Formula	Symmetry	System	Theory	Remark	Electron effective mass [m_e]
cubic CsPbBr3	Pm-3m, no. 221	external pressure of 0.5 GPa	DFT (LDA)	-	0.20
SiSn	P3m1, no. 156	biaxially strained by -1.5% in the (0001) plane, cell otherwise fixed	DFT-PBEsol	doubtful: the gap is so narrow that the bands may be inverted	0.17